Simulation summary

Calculations on η-Sn$_{4}$Au (Ccce) (under biaxial strain of +0.8% in the (001) plane) with HSE03+SOC yield a calculated band gap of 0.0 eV.

With HISS+SOC, we obtain for ZnAu$_{2}$Cl$_{4}$ (I$\bar{4}$2m) a calculated band gap of 2.6 eV.

With HSE06 hybrid DFT, we obtain for Hf4RhCu (P4/mmm) (on the lattice of Hf4RhAu) a calculated band gap of 0.0 eV.

With rSCAN, we obtain for SnNi$_{2}$Ta (Fm$\bar{3}$m) a calculated band gap of 0.0 eV.

With HSE06 hybrid DFT, we obtain for Al5NPAs3 (Cm) a calculated band gap of 1.3 eV.

Calculations on ZrHf$_{2}$Li$_{3}$Se$_{6}$ (P$\bar{3}$1m) with HSE06 hybrid DFT yield a calculated band gap of 0.0 eV.

With HSE06 hybrid DFT, we obtain for SnGe$_{4}$SSe$_{4}$ (R3m) (-3% uniaxial deformation along [0001], cell otherwise fixed) a calculated band gap of 0.5 eV.

With HSE06 hybrid DFT, we obtain for ordered Ba$_{0.5}$Ca$_{0.5}$As (P$\bar{6}$m2) (-2% [1$\bar{1}$00] uniaxial strain) a calculated band gap of 0.4 eV.

Calculations on PbCdAg$_{2}$S$_{2}$Se$_{2}$ (Fmm2) (sheared by +3.6% between the [100] and [010] axes) with MS2 yield a calculated band gap of 0.0 eV.

With HSE06 hybrid DFT, we obtain for TaTlF$_{6}$ (R$\bar{3}$) a calculated band gap of 6.4 eV.

With HSE06 hybrid DFT, we obtain for AlNi3Pt4 (I4/mmm) a calculated band gap of 0.0 eV.

With HSE06 hybrid DFT, we obtain for PbSi2Ge3 (Imm2) (on the lattice of SnSi2Ge3) (remark: doubtful) a calculated band gap of 0.3 eV.

With BEEF-vdW, we obtain for D022 tantalum trialuminide a calculated band gap of 0.0 eV. As measured, TaAl3 (I4/mmm) has a band gap of 0 eV (metallic, no gap).

Calculations on TlGa3Al2N6 (P3m1) with HISS yield a calculated band gap of 1.8 eV.

With DFT (PBEsol), we obtain for AgKC$_{2}$ (P4/mmm) (under biaxial strain of -0.75% in the (110) plane) a calculated band gap of 2.2 eV.

With GW (G0W0@r2SCAN), we obtain for WMnBaO$_{6}$ (P312) (+2% uniaxial deformation along [11$\bar{2}$0], cell otherwise fixed) a calculated band gap of 3.6 eV.

With r2SCAN meta-GGA, we obtain for AuMgNaF$_{6}$ (P312) (remark: doubtful: the cells may be in different spin or electronic states, so their differences needn't come from the stated change) a calculated band gap of 0.0 eV.

With r2SCAN+rVV10, we obtain for PbSn$_{2}$GeSe$_{2}$Te$_{2}$ (Pm) (under biaxial strain of -0.8% in the (001) plane) a calculated band gap of 0.2 eV.

Calculations on Ni$_{10}$PtFe (C2/m) (-2.4% uniaxial deformation along [010], cell otherwise fixed) with DFT (PBEsol) yield a calculated band gap of 0.0 eV.

Calculations on SiBiSe3 (P-31m) with r2SCAN+D3(BJ) yield a calculated band gap of 0.9 eV.

Calculations on WPt2Cu (Cmmm) with r2SCAN meta-GGA yield a calculated band gap of 0.0 eV.

Calculations on Sc$_{3}$YO$_{6}$ (R$\bar{3}$) with HSE06 hybrid DFT yield a calculated band gap of 5.9 eV.

With SCAN, we obtain for B1 potassium bromide a calculated band gap of 5.0 eV. Experimentally, it has a band gap of 7.5 eV (NaCl structure, approximate value).

Calculations on KAgMgSeS (P-1) with SOGGA yield a calculated band gap of 2.1 eV.